crystal  case  method  remark  result
β-Si3N4(0001) with 6.0 OH and 6.0 NH per nm², carrying the product of O-H* + Mo(PhEt)2 → O-Mo(PhEt)(PhEt·H)*  H2 adsorbed, in-plane cell area 1.50 nm²  rev-vdW-DF2//r2SCAN+rVV10  not checked against measurements; the reference surface relaxed to a lower form; the slab has a lower form  adsorption energy for molecular (undissociated) adsorption, negative if favourable -0.08 eV
bare Cu(111)  reaction Ta(NtBu)(NMe2)3 → Ta(NtBu)(NMe2)2* + NMe2* (Ta(NtBu)(NMe2)3 = (tert-butylimido)tris(dimethylamido)tantalum) at a full inhibitor layer of butanethiol (bound by BuSH → C4H9S* + ½ H2; 6.1 per nm²), 1.48 nm² cell, gas at 10 Pa  transition-state theory on rev-vdW-DF2//r2SCAN+rVV10  not checked against measurements; a higher saddle may lie on the way; a product has no bond to the surface, and might desorb; a surface atom is drawn up, over an unknown barrier; from a constrained structure, not a true saddle; includes a rearrangement of the surface; the product can fall back, so it assumes a further step that takes 1 s; with estimated vibrations  base-10 logarithm of the per-site net rate in s⁻¹ at 150 °C, assuming no competing reactions -31.5; base-10 logarithm of the per-site net rate in s⁻¹ at 250 °C, assuming no competing reactions -28.5; base-10 logarithm of the per-site net rate in s⁻¹ at 350 °C, assuming no competing reactions -26.5
native cobalt oxide, modelled as wurtzite CoO(0001) with 5.7 bridging OH/nm²  reaction O-[C3H9Si]* + Ru(EtCp)2 → O-Ru(EtCp)* + [C3H9Si]EtCp (Ru(EtCp)2 = bis(ethylcyclopentadienyl)ruthenium) at a full inhibitor layer of (dimethylamino)trimethylsilane (bound by SiMe3(NMe2) + H* → SiC3H9* + C2H7N; 2.8 per nm²), less one molecule per cell,, supercell area 1.40 nm², p_gas = 10 Pa  transition-state theory on rev-vdW-DF2//r2SCAN+rVV10  not checked against measurements; a higher saddle may lie on the way; from a constrained structure, not a true saddle; this method nearly closes the oxide's gap; with estimated vibrations  base-10 logarithm of the per-site net rate in s⁻¹ at 150 °C, assuming no competing reactions -37.1; base-10 logarithm of the per-site net rate in s⁻¹ at 250 °C, assuming no competing reactions -30.4; base-10 logarithm of the per-site net rate in s⁻¹ at 350 °C, assuming no competing reactions -25.8
α-cristobalite SiO2(101) surface with a single-silanol density of 4.9 nm⁻²  reaction O-H* + HfCp(NMe2)3 → O-Hf(NMe2)3* + CpH (with further changes of bonds; HfCp(NMe2)3 = (cyclopentadienyl)tris(dimethylamido)hafnium), in-plane cell area 1.63 nm²  ωB97M-V//r2SCAN+rVV10  not checked against measurements; other bonds change too  ΔE_rxn (separated reactants → separated products) -2.13 eV
bare TiN(100) surface  reaction Co(CO)3(NO) → Co(CO)2(NO)* + CO*, in-plane cell area 1.16 nm²  optB88-vdW//r2SCAN+rVV10  not checked against measurements; a structure isn't fully relaxed  energy change from isolated reactants to adsorbed products, surface annealed -2.07 eV
amorphous HfO2 surface with an OH density of 6.7 nm⁻²  reaction CoCp(CO)2 → Co(C5H5)(CO)* + CO (CoCp(CO)2 = dicarbonyl(cyclopentadienyl)cobalt), supercell area 1.19 nm², p_gas = 10 Pa  transition-state theory on HSE06-D3(BJ)//r2SCAN+rVV10  r2SCAN+rVV10 missed its lab check on sticking probabilities; a higher saddle may lie on the way; one patch of a glass that a learned potential made; other bonds change too; the saddle may be that of another motion  base-10 logarithm of the per-site net rate in s⁻¹ at 150 °C, assuming no competing reactions -5.8; base-10 logarithm of the per-site net rate in s⁻¹ at 250 °C, assuming no competing reactions -4.8; base-10 logarithm of the per-site net rate in s⁻¹ at 350 °C, assuming no competing reactions -4.1; base-10 logarithm of the per-site net rate in s⁻¹ at 450 °C, assuming no competing reactions -3.6
Si(100)-(2×1), with one OH and one H on each dimer, and every OH on the same side of the row  reaction O-H* + Ru(dmbd)(CO)3 → O-Ru(CO)3(dmbd·H)* (Ru(dmbd)(CO)3 = tricarbonyl(2,3-dimethylbutadiene)ruthenium), 1.18 nm² cell  HSE06-D3(BJ)//r2SCAN+rVV10  r2SCAN+rVV10 missed its lab check on barriers; the saddle may be that of another motion  activation energy from the adsorbed state 1.36 eV; apparent barrier (transition state vs. separated reactants) 0.63 eV
disordered RuO2 layer on Ru(0001), with 3.8 OH per nm² (a model of ruthenium's native oxide)  reaction O-H* + AlMe3 → O-AlMe2* + CH4 (AlMe3 = trimethylaluminium), 1.57 nm² cell  rev-vdW-DF2//r2SCAN+rVV10  not checked against measurements; its electronic state is in doubt; one patch of a glass that a learned potential made; the reference surface relaxed to a lower form  adsorbed-product state energy with respect to the isolated reactants -2.27 eV; ΔE_rxn (separated reactants → separated products) -2.13 eV; ΔE, separated reactants → separated products, annealed surface -2.24 eV; desorption energy of the gaseous by-product 0.13 eV
amorphous MoO3 slab with a surface OH density of 4.1 per nm², modeling the native oxide on molybdenum  reaction Ru(EtCp)2 → C14H17Ru* + H* (by C-H scission; Ru(EtCp)2 = bis(ethylcyclopentadienyl)ruthenium) at a full inhibitor layer of acetic acid (bound by AcOH + OH* → C2H3O2* + H2O; 4.1 per nm²), less one molecule per cell,, in-plane cell area 1.46 nm²  HSE06-D3(BJ)//r2SCAN+rVV10  not checked against measurements; a structure isn't fully relaxed; one patch of a glass that a learned potential made; the reference layer relaxed to a lower form  adsorbed-product state energy with respect to the isolated reactants -1.15 eV
hydroxylated monoclinic ZrO2(-111), with 4.5 bridging OH per nm²  reaction C2H5O* + H2 → EtOH + H* at a full inhibitor layer of ethanol (bound by EtOH + OH* → C2H5O* + H2O; 4.5 per nm²), 1.33 nm² cell  optB88-vdW//r2SCAN+rVV10  r2SCAN+rVV10 missed its lab check on layers' densities and losses  activation energy from the adsorbed state 1.43 eV; apparent barrier (transition state vs. separated reactants) 1.29 eV; adsorbed-product state energy with respect to the isolated reactants 0.94 eV; ΔE_rxn (separated reactants → separated products) 2.10 eV; desorption energy of the gaseous by-product 1.16 eV
hydroxylated wurtzite ZnO(0001), with 5.6 bridging OH per nm²  bis(ethylcyclopentadienyl)ruthenium adsorbed, 1.08 nm² cell  HSE06-D3(BJ)//r2SCAN+rVV10  not checked against measurements; the polar slab has an unscreened field  adsorption energy for molecular (undissociated) adsorption, negative if favourable -1.17 eV
H-terminated Si0.5Ge0.5(100)-(2×1) (one H per dimer atom)  reaction Si-H* + MoF6 → Si-MoF5* + HF, in-plane cell area 1.22 nm²  HSE06-D3(BJ)//r2SCAN+rVV10  not checked against measurements; one random arrangement of the alloy  ΔE_rxn (separated reactants → separated products) -0.07 eV